DFT results

Q: What does revPBE give for ordered AlAs0.25P0.25Sb0.5 (space group Cm) (remark: doubtful: it includes the strain energy of another functional's geometry)?
A: The alloy formation enthalpy from the Cm parent compounds Al2AsSb and Al2PSb is 1.834 meV atom⁻¹.

Q: What does PET-MAD-S 1.6 (machine-learned potential) give for ZrIn3N4 (space group Pm-3m)?
A: The polycrystalline transverse sound velocity is 3.647 km/s and the ΘD (elastic) is 518.4 K.

Q: What does rSCAN give for silicon-site aluminum (AlSi) in TaSiC2 (space group P63mc) (1 of 8 replaced)?
A: The density of states N(E) averaged over approximately EF ± 0.4 eV is 0.295 states/eV per atom.

Q: What does DFT (PBE) give for the (0001) surface of alpha-quartz germanium dioxide (space group P3221) (film thickness 5.8 Å)?
A: The electron affinity (EA) is 6.2 eV.

Q: What does PW91 give for the (110) surface of thortveitite-type indium disilicate (film thickness 15.4 Å)?
A: The ionization potential (IP) is 7.2 eV.

Task: estimate the DFT (PBEsol) result for nitrogen-site selenium (SeN) (site 2 of 2) in delta-molybdenum mononitride (space group P63mc) (with 12.5% selenium).
Answer: unit cell dimension a 5.835 angstrom, cell length c 5.788 angstrom, average distance from the dopant site to its 6 nearest neighbors 2.391 angstrom and lattice volume change on a per-atom basis 8.774 %

Q: What does DFT (PBEsol) give for a neutral indium antisite on the phosphorus site (InP) (3-fold site) in In5BN4P2 (space group P3m1) (36 atoms/cell)?
A: The calculated gap between the highest occupied and lowest unoccupied levels is 0.000 eV.

Task: estimate the PBE+D3(BJ) result for tin-site gallium (GaSn) (next to 3 S and 3 Te) in ordered SnSSe0.5Te0.5 (space group P3m1) (+1% biaxial strain in the (0001) plane (indexed on the ordered cell), 25% Ga doping).
Answer: average distance from the dopant site to its 6 nearest neighbors 2.919 angstrom and lattice volume change on a per-atom basis 2.080 %

Task: estimate the MS2 result for the neutral oxygen vacancy (Vac(O)) (next to 1 V) in VNbMo2O10 (space group P4mm) (28 atoms/cell).
Answer: net spin magnetisation per cell 2.402 μ_B and largest local magnetic moment (spin contribution) 1.702 μ_B

Task: estimate the revPBE+D3(BJ) result for Al4AsP3 (space group P-43m).
Answer: compression modulus 88 GPa

Task: estimate the DFT (PBEsol) result for a neutral antimony antisite on the bismuth site (SbBi) (site 1 of 2) in a sheet of Bi2InSbTe6 (20 atoms/cell).
Answer: calculated largest Eg near the Fermi energy 0.301 eV and calculated gap between the highest occupied and lowest unoccupied levels 0.301 eV

Task: estimate the DFT (PBE) result for ordered Al0.75Ga0.25As (space group Pm-3m).
Answer: calculated energy gap 0.0 eV
Experimentally, Al0.75Ga0.25As (alloy, F-43m) has a band gap of 2.0 eV (300 K, indirect, Schottky barrier photoresponse).

Q: What does PET-OMat-S (machine-learned potential) give for ordered GeS0.5Se0.5 (space group P21/m) (remark: doubtful: it includes the strain energy of another functional's geometry)?
A: The heat of formation is -0.2 eV per atom.

Q: What does MACE-MPA-0 (machine-learned potential) give for the (10-10) surface of wurtzite CdTe (space group P63mc) (12.1 Å film)?
A: The specific surface energy is 0.2 J/m^2.

Task: estimate the DFT (PBE) result for silicon-site aluminum (AlSi) in LaPd2Si2 (space group I4/mmm) (10% Al doping, +1.5% biaxial strain in the (001) plane).
Answer: unit cell dimension a 4.369 angstrom, cell length c 9.903 angstrom, average distance from the dopant site to its 5 nearest neighbors 2.557 angstrom and lattice volume change on a per-atom basis 0.639 %

Q: What does CHGNet 0.3.0 (machine-learned potential) give for the (10-10) surface of NiAs-type iron telluride (film thickness 7.1 Å)?
A: The specific surface energy is 0.3 J/m^2.